First-principles data

[r2SCAN on HSE06 geometries] α-aluminium oxide [#167], Ga substitutional on Al neighboring a C substitutional on O (GaAl–CO), charge +1, spin 1/2, about C1 symmetry, nucleus: Al with 6 O at 1.81 to 2.00 Å, 2.93 Å from the atom with the most spin (remark: this charge is never the stable one): e²qQ/h of ²⁷Al = 5.78 MHz, Voronoi spin population of the atom = 0.006 electrons
[r2SCAN on HSE06 geometries] wurtzite AlN [P63mc], Si on Al's site next to a vacancy of N, charge -1, spin 1/2, about Cs symmetry, nucleus: Al with 3 N at 2.00 to 2.01 Å, with the most spin: e²qQ/h of ²⁷Al = 5.54 MHz, Voronoi spin population of the atom = 0.230 electrons